First-principles data

| Formula | Symmetry | Method | Result |
|---|---|---|---|
| rhombohedral CoHPO4·H2O | No. 148 | HSE06 | magnitude of the largest Co magnetic moment within atomic spheres 2.65 μ_B |
| orthorhombic In2VBr4 | No. 55 | HSE06 | magnitude of the largest V magnetic moment within atomic spheres 2.58 μ_B |
| trigonal NaPuVBr6 | No. 163 | HSE06 | magnitude of the largest Pu magnetic moment within atomic spheres 4.81 μ_B; magnitude of the largest V magnetic moment within atomic spheres 2.59 μ_B |
| hexagonal Sr5Cr3O12F | No. 173 | HSE06 | magnitude of the largest Cr magnetic moment within atomic spheres 0.77 μ_B |